DFT results

BKS (force field) predicts that high quartz (SiO2) has a relative energy vs. the P6322 polymorph of -71.82 meV per atom.